Calculated properties

crystal  symmetry  method  remark  intrinsic electrical conductivity divided by the relaxation time at 900 K [×10¹⁸ per Ω m s]
Y6Ge3S14  P3  r²SCAN + spin-orbit coupling  The undoped crystal's own electrons and holes change the coefficient by 10 μV/K or more up to 10¹⁸ per cm³ at 900 K, and the second set's often at heavier doping and lower temperature too. Those values hang on the gap, and on giving electrons and holes the same relaxation time. r2SCAN usually makes a gap too narrow. HSE06 gives these bands a gap of 1.98 eV; The holes are so heavy that they may hop rather than move in bands, which the calculation assumes  0.0010